## α-cristobalite SiO2(101) with 4.9 single silanols per nm², band of the symmetric Ga-C stretch of CH3 bonded to Ga (mixed with the Ga-O stretch of O bonded to Ga and Si; motion of the slab's own bonds; 2 modes per cell) at the reacting site after the step O-SiMe3* + GaMe3 → O-GaMe2* + SiMe4 (earlier: SiMe3(NMe2) binds at O-H and loses NMe2 as HNMe2), 1.6 nm² cell
r2SCAN+rVV10 results
remark: such values missed their lab check in r2SCAN+rVV10; the product may have lower forms; less sure, as it couples to atoms that were held
harmonic frequency ω of the band's lowest-frequency mode: 539 cm⁻¹
upper end of the band's harmonic frequency range: 563 cm⁻¹
harmonic vibrational wavenumber for light polarised along the surface normal: 556 cm⁻¹
ω_harm (E ∥ surface): 550 cm⁻¹

## bare Si(100), with buckled dimers (p(2×2)), band of the torsion of CH3 bonded to N (mixed with the motion of the slab's own bonds; 3 modes per cell) at the reacting site after the step HfCp(NMe2)3 → Hf(C5H5)(NMe2)2* + NMe2*, 1.2 nm² cell
r2SCAN+rVV10 results
remark: the product may have lower forms; less sure, as it couples to atoms that were held
harmonic frequency ω of the band's lowest-frequency mode: 348 cm⁻¹
upper end of the band's harmonic frequency range: 364 cm⁻¹